Calculated properties

HSE06 on r²SCAN geometries gives an O atom (bonded to 1 Ga and 3 Zn; 3.80 Å from the defect) at an O vacancy holding two H (charge 0; as two H on metals; the missing O was bonded to 1 In, 1 Ga and 1 Zn; nearest metals Zn at 2.6 Å, In at 2.6 Å, Ga at 2.7 Å, Zn at 2.9 Å and Zn at 3.2 Å) in amorphous InGaZnO4 of low density (5.53 g/cm³) (remark: such values missed their lab check; a learned potential made the glass) a C_Q(¹⁷O) of 2.44 MHz.
r²SCAN with semicore states predicts that an O atom (bonded to 3 In and 1 Ga at 1.85 to 2.42 Å) in a-In–Ga–Zn–O with cation ratio In:Ga:Zn = 2:2:1 (pristine, quenched model 8) (remark: such values missed their lab check; a learned potential made the glass; the sign means little, as η is near 1) has a C_Q(¹⁷O) of 2.10 MHz.
r2SCAN gives an O atom (bonded to 1 In and 3 Zn; 3.99 Å from the defect) at interstitial H (charge +1; as a hydroxyl; nearest metals Zn at 2.4 Å, Zn at 2.5 Å, In at 2.6 Å, Zn at 2.7 Å and Zn at 3.0 Å) in amorphous In-Ga-Zn oxide (In:Ga:Zn = 1:3:2) (remark: such values missed their lab check; a learned potential made the glass) a C_Q(¹⁷O) of -3.07 MHz and an asymmetry parameter of the nuclear quadrupole interaction of 0.54.
r²SCAN with semicore states predicts that an O atom (bonded to 1 In, 1 Ga and 2 Zn at 1.88 to 2.33 Å) in a-In–Ga–Zn–O with cation ratio In:Ga:Zn = 2:3:1 (pristine, quenched model 2) (remark: such values missed their lab check; a learned potential made the glass) has a C_Q(¹⁷O) of 2.48 MHz.
LAK on r²SCAN geometries predicts that an O atom (bonded to 1 In, 1 Ga and 2 Zn; 3.03 Å from the defect) at an O vacancy holding two H (charge 0; as two H on metals; the missing O was bonded to 2 In and 2 Zn; nearest metals Zn at 2.1 Å, Zn at 2.2 Å, In at 2.2 Å, In at 2.5 Å and Zn at 3.5 Å) in a-In–Ga–Zn–O with cation ratio In:Ga:Zn = 1:1:2 (remark: such values missed their lab check; a learned potential made the glass) has a C_Q(¹⁷O) of 3.62 MHz.
r2SCAN gives an O atom (bonded to 2 In and 2 Zn at 1.98 to 2.38 Å) in a-In–Ga–Zn–O with cation ratio In:Ga:Zn = 5:1:6 (pristine, quenched model 1) (remark: such values missed their lab check; a learned potential made the glass; the sign means little, as η is near 1) a C_Q(¹⁷O) of 4.42 MHz and an asymmetry parameter of the nuclear quadrupole interaction of 0.96.
r2SCAN predicts that an O atom (bonded to 2 In and 1 Ga; 3.22 Å from the defect) at an O vacancy (charge 0; the missing O was bonded to 1 In, 2 Ga and 1 Zn; nearest metals Ga at 1.6 Å, In at 1.7 Å, Ga at 2.5 Å, Zn at 2.6 Å and In at 3.8 Å) in a-In–Ga–Zn–O with cation ratio In:Ga:Zn = 1:2:1 (remark: such values missed their lab check; a learned potential made the glass) has a C_Q(¹⁷O) of 4.30 MHz and an asymmetry parameter of the nuclear quadrupole interaction of 0.57.
r2SCAN gives an O atom (bonded to 3 In and 1 Zn at 1.97 to 2.22 Å) in a-In–Ga–Zn–O with cation ratio In:Ga:Zn = 2:1:1 (pristine, quenched model 1) (remark: such values missed their lab check; a learned potential made the glass) a C_Q(¹⁷O) of -1.97 MHz and an asymmetry parameter of the nuclear quadrupole interaction of 0.68.
LAK on r²SCAN geometries predicts that an O atom (bonded to 2 In and 1 Zn at 1.90 to 2.11 Å) in a-In–Ga–Zn–O with cation ratio In:Ga:Zn = 1:3:6 (pristine, quenched model 3) (remark: such values missed their lab check; a learned potential made the glass) has a C_Q(¹⁷O) of 5.44 MHz.
HSE06 on r²SCAN geometries gives an O atom (bonded to 4 Zn; 2.99 Å from the defect) at an O vacancy holding one H (charge -1; as H on metal; the missing O was bonded to 4 Zn; nearest metals Zn at 1.5 Å, Zn at 1.7 Å, In at 2.1 Å, Zn at 2.7 Å and Zn at 3.3 Å) in a-In–Ga–Zn–O with cation ratio In:Ga:Zn = 1:1:4 (remark: such values missed their lab check; a learned potential made the glass; it may ionize in a larger cell; metals trap two of the electrons, and in HSE06 such forms are almost never as stable as charge +1) a C_Q(¹⁷O) of -2.24 MHz.
r2SCAN predicts that an O atom (bonded to 3 Ga at 1.84 to 1.95 Å) in Ga-Zn-O in the amorphous phase (Ga:Zn at. ratio 2:1) (pristine, quenched model 1) (remark: such values missed their lab check; a learned potential made the glass) has a C_Q(¹⁷O) of 4.93 MHz and an asymmetry parameter of the nuclear quadrupole interaction of 0.43.
LAK on r²SCAN geometries gives an O atom (bonded to 4 In; 2.93 Å from the defect) at an O vacancy holding one H (charge +1; as H on metal; the missing O was bonded to 4 In; nearest metals In at 2.2 Å, In at 2.2 Å, In at 2.3 Å, In at 2.3 Å and In at 3.4 Å) in a-In–Ga–Zn–O with cation ratio In:Ga:Zn = 10:1:1 (remark: such values missed their lab check; a learned potential made the glass) a C_Q(¹⁷O) of 1.13 MHz.
HSE06 on r²SCAN geometries predicts that an O atom (bonded to 3 Ga; 2.71 Å from the defect) at an O vacancy holding one H (charge -1; as H on metal; the missing O was bonded to 3 Ga; nearest metals Ga at 1.7 Å, Ga at 1.8 Å, Ga at 2.5 Å, Ga at 3.0 Å and Ga at 3.7 Å) in amorphous Ga2O3 (remark: such values missed their lab check; a learned potential made the glass; metals trap two of the electrons, and in HSE06 such forms are almost never as stable as charge +1) has a C_Q(¹⁷O) of 5.76 MHz.
r2SCAN gives an O atom (bonded to 4 In at 2.10 to 2.36 Å) in amorphous-phase In2O3 (pristine, quenched model 4) (remark: such values missed their lab check; a learned potential made the glass) a C_Q(¹⁷O) of 2.55 MHz and an asymmetry parameter of the nuclear quadrupole interaction of 0.25.
LAK on r²SCAN geometries gives an O atom (bonded to 1 In and 3 Zn at 1.91 to 2.11 Å) in a-In–Ga–Zn–O with cation ratio In:Ga:Zn = 2:1:2 (pristine, quenched model 3) (remark: such values missed their lab check; a learned potential made the glass) a C_Q(¹⁷O) of -1.17 MHz.
LAK on r²SCAN geometries predicts that an O atom (bonded to 1 In and 3 Zn at 1.88 to 2.25 Å) in In-Zn-O in the amorphous phase (In:Zn at. ratio 1:1) (pristine, quenched model 4) (remark: such values missed their lab check; a learned potential made the glass) has a C_Q(¹⁷O) of -1.89 MHz.